DFT results

SiH2I2 adsorption on GaN(0001) covered by OH on 0.75 and H2O on 0.25 of the top Ga atoms, coverage 0.95 per nm², reacted: split into SiOH3I (with OH from the surface, unbound) and I (on Ga), 1 I-Si bond opened by HSE06-D3//r²SCAN+rVV10 (remark: not checked against measurements; the slab has an unscreened polarization field; the surface is metastable, as it has a lower form; other products may be lower) -> reactive adsorption energy E_ads vs. gas-phase adsorbate (more negative = stronger binding) -1.95 eV
AlEt3 adsorbed on Si(100)-(2×1), with one F on each dimer atom, coverage 0.85 per nm², reacted: split into AlC4H10F (with F from the surface, on F) and C2H5 (on Si), 1 Al-C bond opened by HSE06-D3//r²SCAN+rVV10 (remark: not checked against measurements; counts from the monomer, though the vapour can be largely dimers; other products may be lower) -> reactive adsorption energy E_ads vs. gas-phase adsorbate (more negative = stronger binding) -2.47 eV